Ga2InAs2Sb (No. 44), biaxially strained by -1% in the (001) plane by r²SCAN -> volume 26.2 Å³/atom
GeSi4 (R3m) by GGA-PBEsol -> volume 20.5 Å³/atom
gallium arsenide, +4.5% uniaxial strain parallel to [110] by GFN1-xTB (tight binding) -> energy relative to the unstrained cell 10.37 meV/atom, uniaxial stress, positive in tension 2.988 GPa
ordered MoSe1.25S0.75 (No. 8), ε = +1% along [010], all other strain components zero by LDA -> hole mass (harmonic mean over directions) 0.872 m_e, energy relative to the unstrained cell 1.216 meV/atom, uniaxial stress, positive in tension 2.051 GPa
W4VC5 (No. 187) by GGA-PBE -> density of states within about 0.2 eV of the Fermi level 0.316 states/eV per atom
YKO2 (No. 166) by PET-OMat-S (machine-learned potential) -> lowest optical phonon at the zone centre (negative if imaginary) 99.36 cm⁻¹
ordered WS1.75Se0.25 (No. 156), -1% uniaxial strain parallel to [11-20] by rev-vdW-DF2 -> mean transverse strain 0.182 %
BiVSe4 (P-6m2) by PBE+D3(BJ) -> density of states within about 0.2 eV of the Fermi level 0.536 states/eV per atom, spin polarisation near the Fermi level -10.93 %, largest spin moment on one atom 0.954 μB